{"formula": "wurtzite-type GaN with indium substituted on 16.7% of the cation sites", "case": "(0001) film, εxx = εyy = +2%, single SQS cell (Ga₄₀In₈N₄₈)", "xc": "GGA-PBEsol", "remark": "not checked against measurements", "static permittivity perpendicular to c (at fixed strain)": 11.53, "static permittivity along c (at fixed strain)": 12.36}
{"formula": "single-silanol-terminated (101) surface of α-cristobalite SiO₂ with a hydroxyl density of 4.9 nm⁻²", "case": "etch step (*O)3Sn(OH) + HF(g) + H2O(g) → (*O)3SnF + H2O(g) + H2O(g) (HF replacing OH, with H2O as the proton's relay; Sn in place of the reacting Si atom), 1.63 nm² surface cell", "xc": "RPBE//r²SCAN+rVV10", "remark": "not checked against measurements", "reaction energy (from the separated reactants to the separated products) [eV]": -0.25, "reaction energy (from the separated reactants to the adsorbed products, before desorption) [eV]": -0.87, "desorption energy of both gaseous products [eV]": 0.62}